Simulation summary

## TaPd3 in I4/mmm, on the lattice of TaNi3
DFT (PBEsol) results
electrical resistivity at 300 K: 4.9 uOhm cm

## MgCo6P4 in P-6m2
DFT (PBEsol) results
electrical resistivity at 300 K: 50.9 uOhm cm

## titanium indium sulfide (Ti₂InS) in R3m
DFT (PBEsol) results
electrical resistivity at 300 K: 33.1 uOhm cm

## InHf₄B₂P in P6̄m2
r2SCAN meta-GGA results
electrical resistivity at 300 K: 47.2 uOhm cm

## RuPtAl₂ intermetallic in P4/mmm
DFT (PBEsol) results
electrical resistivity at 300 K: 3.3 uOhm cm

## TaPt₂ intermetallic in Immm
r2SCAN meta-GGA results
electrical resistivity at 300 K: 14.0 uOhm cm

## LaCuZn₂ intermetallic in R3m, fixed LaPtZn₂ cell
r2SCAN meta-GGA results
electrical resistivity at 300 K: 60.8 uOhm cm

## BaCu2P4 in I4/mmm
r2SCAN meta-GGA results
electrical resistivity at 300 K: 78.3 uOhm cm